crystal, system, method, remark, result
amorphous SiO2 with 4.1 OH per nm², "reaction O-H* + RuCpEt(CO)2 → O-RuEt(CO)2* + CpH (RuCpEt(CO)2 = dicarbonyl(cyclopentadienyl)(ethyl)ruthenium) at a full inhibitor layer of (dimethylamino)trimethylsilane (bound by SiMe3(NMe2) + H* → SiC3H9* + C2H7N; 2.8 per nm²), 1.45 nm² cell, gas at 10 Pa", transition-state theory on HSE06-D3(BJ)//r2SCAN+rVV10, not checked against measurements; a higher saddle may lie on the way; an unconfirmed saddle; one patch of a glass that a learned potential made; the separated products may be too high; the slab has a lower form; with estimated vibrations, "log10 of the net turnover frequency in s⁻¹ at 150 °C, neglecting competing reactions -35.0; log10 of the net turnover frequency in s⁻¹ at 250 °C, neglecting competing reactions -28.7; log10 of the net turnover frequency in s⁻¹ at 350 °C, neglecting competing reactions -24.4"
amorphous Al2O3 with 7.2×10¹⁴ OH/cm², "reaction Mo(CO)6 → Mo(CO)5* + CO at a full inhibitor layer of hexafluoroacetylacetone (enol) (bound by Hhfac + OH* → C5HO2F6* + H2O; 2.7 per nm²), 1.11 nm² surface unit cell, gas-phase pressure of 10 Pa", transition-state theory on r2SCAN+rVV10, "not checked against measurements; from a constrained structure, not a true saddle; one patch of a glass that a learned potential made; the final products' energy is unknown; the slab has a lower form; with estimated vibrations", "log10 of the net turnover frequency in s⁻¹ at 150 °C, neglecting competing reactions -77.6; log10 of the net turnover frequency in s⁻¹ at 250 °C, neglecting competing reactions -62.8; log10 of the net turnover frequency in s⁻¹ at 350 °C, neglecting competing reactions -52.8"
amorphous Si3N4 with 4.3 NH2 and 4.3 NH per nm², "reaction [C4H10O3Si]H* + HfCp(NMe2)3 → [C4H10O3Si]Hf(C5H5)(NMe2)2* + HNMe2 (HfCp(NMe2)3 = (cyclopentadienyl)tris(dimethylamido)hafnium) at a full inhibitor layer of butyltrihydroxysilane (bound by Si(nBu)(OH)3 + NH2* → SiC4H11O3* + NH3; 3.4 per nm²), 1.16 nm² cell, gas at 10 Pa", transition-state theory on ωB97M-V//r2SCAN+rVV10, not checked against measurements; an unconfirmed saddle; its edge-sharing tetrahedra may be unusually reactive; one patch of a glass that a learned potential made; the separated products may be too high; the slab has a lower form; with estimated vibrations, "log10 of the net turnover frequency in s⁻¹ at 150 °C, neglecting competing reactions -2.9; log10 of the net turnover frequency in s⁻¹ at 250 °C, neglecting competing reactions -3.5; log10 of the net turnover frequency in s⁻¹ at 350 °C, neglecting competing reactions -3.9"
bare W(110) surface, "reaction AlMe3 → C3H8Al* + H* (by C-H scission; AlMe3 = trimethylaluminium) at a full inhibitor layer of bis(dimethylamino)dimethylsilane (bound by SiMe2(NMe2)2 → SiC4H12N* + C2H6N*; 1.3 per nm²), 1.48 nm² surface unit cell, gas-phase pressure of 10 Pa", transition-state theory on rev-vdW-DF2//r2SCAN+rVV10, "not checked against measurements; a higher saddle may lie on the way; assumes that the H is carried off; from a constrained structure, not a true saddle; the top may be a constrained point on the way into the layer; with estimated vibrations", "log10 of the net turnover frequency in s⁻¹ at 150 °C, neglecting competing reactions -5.3; log10 of the net turnover frequency in s⁻¹ at 250 °C, neglecting competing reactions -4.7; log10 of the net turnover frequency in s⁻¹ at 350 °C, neglecting competing reactions -4.2"
clean TiN(100) surface, "reaction C6H6 → C6H5* + H* (by C-H scission, with the H going to the surface's N), 1.16 nm² surface unit cell, gas-phase pressure of 10 Pa", transition-state theory on r2SCAN+rVV10, "this method missed its lab check on sticking probabilities; its electronic state is in doubt; the product can fall back, so it assumes a further step that takes 1 s; with estimated vibrations", "log10 of the net turnover frequency in s⁻¹ at 150 °C, neglecting competing reactions -17.7; log10 of the net turnover frequency in s⁻¹ at 250 °C, neglecting competing reactions -16.5; log10 of the net turnover frequency in s⁻¹ at 350 °C, neglecting competing reactions -15.6; log10 of the net turnover frequency in s⁻¹ at 450 °C, neglecting competing reactions -15.0"
amorphous HfO2 with 6.7×10¹⁴ OH/cm², "reaction C3H9OSi* + H2O → C3H10OSi + OH* at a full inhibitor layer of hexamethyldisilazane (bound by SiMe3(NHSiMe3) + H* → SiC3H9* + SiC3H11N; 2.5 per nm²), 1.19 nm² surface unit cell, gas-phase pressure of 10 Pa", transition-state theory on ωB97M-V//r2SCAN+rVV10, r2SCAN+rVV10 missed its lab check on layers' densities and losses; one patch of a glass that a learned potential made, "log10 of the net turnover frequency in s⁻¹ at 150 °C, neglecting competing reactions -1.1; log10 of the net turnover frequency in s⁻¹ at 250 °C, neglecting competing reactions -0.8; log10 of the net turnover frequency in s⁻¹ at 350 °C, neglecting competing reactions -0.6; log10 of the net turnover frequency in s⁻¹ at 450 °C, neglecting competing reactions -0.4"
bare Ru(0001) surface, "reaction C4H7O* + H2 → butanal + H* at a full inhibitor layer of butanal (bound by butanal → C4H7O* + ½ H2; 3.8 per nm²), 1.57 nm² surface unit cell, gas-phase pressure of 10 Pa", transition-state theory on r2SCAN+rVV10, this method missed its lab check on layers' densities and losses; includes a rearrangement of the surface; the adsorbed molecule has a nearly broken bond; the loss may only thin the layer; with estimated vibrations, "log10 of the net turnover frequency in s⁻¹ at 150 °C, neglecting competing reactions -2.6; log10 of the net turnover frequency in s⁻¹ at 250 °C, neglecting competing reactions -0.5; log10 of the net turnover frequency in s⁻¹ at 350 °C, neglecting competing reactions 0.9; log10 of the net turnover frequency in s⁻¹ at 450 °C, neglecting competing reactions 1.8"
bare Cu(111) surface, "reaction HfCp2Cl2 → Hf(C5H5)2Cl* + Cl* (HfCp2Cl2 = dichlorobis(cyclopentadienyl)hafnium), 0.88 nm² surface unit cell, gas-phase pressure of 10 Pa", transition-state theory on optB88-vdW//r2SCAN+rVV10, "r2SCAN+rVV10 missed its lab check on sticking probabilities; the product can fall back, so it assumes a further step that takes 1 s", "log10 of the net turnover frequency in s⁻¹ at 150 °C, neglecting competing reactions -8.2; log10 of the net turnover frequency in s⁻¹ at 250 °C, neglecting competing reactions -9.2; log10 of the net turnover frequency in s⁻¹ at 350 °C, neglecting competing reactions -9.8; log10 of the net turnover frequency in s⁻¹ at 450 °C, neglecting competing reactions -10.3"